Computed values

Q: What does DFT (PBEsol) give for wurtzite GaN with 41.7% Sc on the cation sublattice ((0001) thin film, in-plane biaxial strain -2%, one Ga28Sc20N48 quasirandom supercell, homogeneous ferroelectric switching along the path through the planar h-BN-like configuration)?
A: The spontaneous polarization (half the charge switched along c) is 122.6 μC/cm².

Q: What does r2SCAN meta-GGA give for wurtzite AlN with 25% Sc on the cation sublattice ((0001) thin film, in-plane biaxial strain -3%, one Al36Sc12N48 quasirandom supercell, homogeneous ferroelectric switching along the path through the planar h-BN-like configuration)?
A: The spontaneous polarization (half the charge switched along c) is 134.2 μC/cm².

Task: estimate the r2SCAN meta-GGA result for wurtzite AlN with 16.7% Sc on the cation sublattice ((0001) thin film, in-plane biaxial strain -3%, one Al40Sc8N48 quasirandom supercell, homogeneous ferroelectric switching along the path through the planar h-BN-like configuration).
Answer: spontaneous polarization (half the charge switched along c) 139.5 μC/cm²

Task: estimate the r2SCAN meta-GGA result for wurtzite Al0.67Sc0.33N with 16.7% Ga on the cation sublattice ((0001) thin film, in-plane biaxial strain +3%, one Al24Sc16Ga8N48 quasirandom supercell, homogeneous ferroelectric switching along the path through the planar h-BN-like configuration).
Answer: spontaneous polarization (half the charge switched along c) 92.7 μC/cm²

Task: estimate the DFT-LDA result for wurtzite AlN with Y on 16.7% of the cation sites ((0001) film at +1% biaxial strain, one quasi-random Al40Y8N48 cell, uniform polarization reversal through the layered hexagonal structure).
Answer: spontaneous polarization (half the charge switched along c) 115.0 μC/cm²

Q: What does DFT-LDA give for wurtzite Al0.75Sc0.25N with 8.33% Ga on the cation sublattice ((0001) thin film, in-plane biaxial strain 0%, one Al32Sc12Ga4N48 quasirandom supercell, homogeneous ferroelectric switching along the path through the planar h-BN-like configuration)?
A: The spontaneous polarization (half the charge switched along c) is 118.4 μC/cm².

Q: What does r2SCAN+rVV10 give for wurtzite AlN with Gd on 33.3% of the cation sites ((0001) film at +2% biaxial strain, one quasi-random Al32Gd16N48 cell, uniform polarization reversal through the layered hexagonal structure)?
A: The spontaneous polarization (half the charge switched along c) is 97.7 μC/cm², the mean travel of the anions relative to the cations is 1.042 Å and the effective charge of an anion over its travel is -3.04 e.

Task: estimate the r2SCAN meta-GGA result for wurtzite GaN with Gd on 16.7% of the cation sites ((0001) film at -1% biaxial strain, one quasi-random Ga40Gd8N48 cell, uniform polarization reversal through the layered hexagonal structure).
Answer: spontaneous polarization (half the charge switched along c) 124.8 μC/cm²

Q: What does r2SCAN meta-GGA give for w-AlN with 6.25% O on the anion sublattice and 2.08% compensating vacancies on the cation sublattice (Al47N45O3 cell at zero stress, uniform ferroelectric switching through the h-BN-like structure)?
A: The spontaneous polarization (half the charge switched along c) is 130.6 μC/cm².

Q: What does DFT (PBEsol) give for o-Hf0.5Zr0.5O2 (Pca2₁, polar) (ε = +1% (biaxial), (111) film, Hf16Zr16O64 SQS supercell, uniform P reversal, spacer and polar layers trading places) (remark: not checked against measurements)?
A: The spontaneous polarization (half the charge switched along c) is 52.1 μC/cm².

Task: estimate the DFT-LDA result for wurtzite AlN with Sc on 41.7% of the cation sites (stress-free, one quasi-random Al28Sc20N48 cell, uniform polarization reversal through the layered hexagonal structure).
Answer: spontaneous polarization (half the charge switched along c) 95.4 μC/cm²

Q: What does r2SCAN meta-GGA give for hexagonal wurtzite Al0.75Sc0.25N with a cation-site Mg fraction of 2.08% and an anion-site O fraction of 2.08% (0 GPa, one Al35Sc12MgN47O quasirandom supercell, spatially uniform +P to −P switching through P6_3/mmc)?
A: The spontaneous polarization (half the charge switched along c) is 116.6 μC/cm².

Q: What does r2SCAN meta-GGA give for wurtzite Al0.75Sc0.25N with B on 8.33% of the cation sites ((0001) film at +1% biaxial strain, one quasi-random Al32Sc12B4N48 cell, uniform polarization reversal through the layered hexagonal structure)?
A: The spontaneous polarization (half the charge switched along c) is 116.6 μC/cm².

Q: What does r2SCAN+rVV10 give for vacancy-compensated Mg-doped wurtzite Al0.67Sc0.33N (Mg on 6.25% of cation sites, vacancies on 2.08% of N sites) (0 GPa, one Al29Sc16Mg3N47 quasirandom supercell, spatially uniform +P to −P switching through P6_3/mmc)?
A: The spontaneous polarization (half the charge switched along c) is 103.2 μC/cm², the mean travel of the anions relative to the cations is 1.009 Å and the effective charge of an anion over its travel is -3.04 e.

Task: estimate the r2SCAN meta-GGA result for wurtzite Al0.83Sc0.17N with Y on 16.7% of the cation sites (stress-free, one quasi-random Al32Sc8Y8N48 cell, uniform polarization reversal through the layered hexagonal structure).
Answer: spontaneous polarization (half the charge switched along c) 107.9 μC/cm²

Q: What does r2SCAN meta-GGA give for wurtzite Ga0.75Sc0.25N with Gd on 2.08% of the cation sites (stress-free, one quasi-random Ga35Sc12GdN48 cell, uniform polarization reversal through the layered hexagonal structure)?
A: The spontaneous polarization (half the charge switched along c) is 119.7 μC/cm².